We ran hybrid DFT (HSE06) on ScIn<sub>3</sub>N<sub>4</sub> (space group P-43m) and found that its energy of mixing from InN and ScN in the F-43m structure is 1.906 meV/atom.
We ran DFT (r2SCAN) on Mg<sub>6</sub>TiO<sub>8</sub> (space group Fm-3m) (+1.5% [001] uniaxial strain) and found that its volume is 10.0 Å³/atom.
When TiTaAl<sub>2</sub> (space group Cmmm) is calculated with SevenNet-0 (machine-learned potential), the energy of formation is -0.37 eV/atom.
When SnSi<sub>3</sub> (space group Cm) (+3% biaxial strain parallel to (001)) is calculated with DFT (LDA), the energy relative to the unstrained cell is 19.28 meV/atom and the mean in-plane stress, positive in tension is 4.416 GPa.
When Ag<sub>2</sub>AuTlTiS<sub>4</sub> (space group P-42m) is calculated with hybrid DFT (HSE06), the theoretical band gap is 2.09 eV.
We ran r2SCAN+SOC on V<sub>2</sub>CGe (space group P6<sub>3</sub>/mmc) ([1-100]–[11-20] shear strain: +1.12%) and found that its theoretical band gap is 0.00 eV. Measurements on unstrained V2CGe (MAX phase, P63/mmc) find a band gap of 0 eV (a metal, no gap).
We ran WC on Sr<sub>2</sub>CaSe<sub>3</sub> (space group P-3m1) and found that its volume is 28.3 Å³/atom.
We ran DFT (r2SCAN) on NaLi<sub>3</sub>Be<sub>2</sub>Te<sub>2</sub>S<sub>2</sub> (space group Cm) and found that its volume is 19.6 Å³/atom.
When FeAl (space group Imma) is calculated with hybrid DFT (HSE06) (remark: doubtful: it relaxed to a cell whose proportions differ from the given one's by over 8%; without LO-TO splitting), the top optical phonon is 367 cm-1.
We ran PET-MAD-S 1.6 (machine-learned potential) on K3PbSe3 (space group C2/m) and found that its shear modulus (Hill average) is 7.57 GPa, its Young's modulus (Hill average) is 19.55 GPa, its highest zone-centre vibration of the computed cell is 209.2 cm⁻¹, its Poisson's ratio (Hill average) is 0.291, its longitudinal speed of sound in a polycrystal is 2.623 km/s and its transverse speed of sound in a polycrystal is 1.425 km/s.
We ran r2SCAN+SOC on MgLaCu2 (space group Fm-3m) (+2.4% biaxial strain in the (111) plane) and found that its volume is 20.7 Å³/atom.
We ran DFT (r2SCAN) on AgPt2Zn2Ga2 (space group R-3m) and found that its resistivity from phonons at 300 K (in the basal plane) is 8.611 μΩ cm, its resistivity from phonons at 300 K (along c) is 41.92 μΩ cm, its electron-phonon coupling constant λ is 0.426 and its electrons' mean free path at 300 K is 11.51 nm.